At the PBEsol level, AlIn<sub>2</sub>N<sub>2</sub>As [P3m1, No. 156] (+1% biaxial strain in the (0001) plane) shows an average in-plane normal stress (+ tensile, − compressive) of 1.760 GPa.

At the PBEsol level, GaIn<sub>4</sub>AsSb<sub>4</sub> [Imm2, No. 44] (-0.8% biaxial strain in the (001) plane) shows an average in-plane normal stress (+ tensile, − compressive) of -0.530 GPa.

According to PBEsol, Tl<sub>3</sub>AgAu<sub>2</sub>Ca<sub>3</sub> [P-62m, No. 189] (-1.5% biaxial strain in the (0001) plane) has an average in-plane normal stress (+ tensile, − compressive) of -1.407 GPa.

At the r²SCAN level, Heusler Co<sub>2</sub>MnGe (+1.5% biaxial strain in the (001) plane) shows an average in-plane normal stress (+ tensile, − compressive) of 4.151 GPa.

At the r2SCAN+rVV10 level, Mo2VReTe8 [Imm2] (+2% biaxial strain in the (010) plane) shows an average in-plane normal stress (+ tensile, − compressive) of 2.849 GPa.

According to MACE-MPA-0+D3(BJ) (machine-learned potential), Ac<sub>2</sub>ZnO<sub>4</sub> [I4/mmm, No. 139] (+1% biaxial strain in the (001) plane) has an average in-plane normal stress (+ tensile, − compressive) of 2.366 GPa.

According to r²SCAN, In<sub>2</sub>Ag<sub>3</sub>Cu<sub>3</sub> [R-3m, No. 166] (+3% biaxial strain in the (10-10) plane) has an average in-plane normal stress (+ tensile, − compressive) of 2.465 GPa.

According to r²SCAN, B2 CoFe [Pm-3m] (+1.5% biaxial strain in the (110) plane) has an average in-plane normal stress (+ tensile, − compressive) of 5.894 GPa.